First-principles data

r²SCAN ΔSCF on r²SCAN+rVV10 geometries predicts that a surface Hf atom (bonded to 4 O and 2 F; 1.1 Å below the surface's top heavy atom; one of 4 alike) of (001) facet of monoclinic-phase HfO2, fluorinated to 7.6 bridging F per nm² (remark: its lab check passed, but had no case like this; one of several forms of this termination; the surface is metastable, as it has a lower form; less sure for a transition metal in a compound) has an E_B(Hf 4f7/2) − E_B(substrate Hf 4f7/2) of 0.17 eV, a Hf 4f7/2 initial-state shift vs. the substrate line of -0.20 eV and a core-hole screening contribution to the Hf 4f7/2 BE shift relative to the substrate signal of 0.37 eV.